C2H5 adsorbed on the θ-phase CuAl2 (101) surface, Al/Cu-terminated, 1.41 nm² surface supercell
functional: rev-vdW-DF2
remark: not checked against measurements; the surface itself rearranges; at best metastable in rev-vdW-DF2; may be far too high, as forms that rebuild the surface were set aside
mean energy of formation per adsorbate from CH4(g) and H2(g) at 9.2 per nm²: 1.75 eV
mean energy of formation per adsorbate from CH4(g) and H2(g) at 9.9 per nm²: 1.93 eV